DFT results

Formula & Case & Theory & Remark & C_Q (e²qQ/h) of ⁶⁷Zn [MHz] \\
\hline
amorphous InGaZnO4 (cooled at 270 K/ps) & Zn atom (bonded to 4 O at 1.91 to 2.07 Å), defect-free, quenched sample 6 & HSE06 on r2SCAN geometries & such values missed their lab check; a learned potential made the glass & -15.1 \\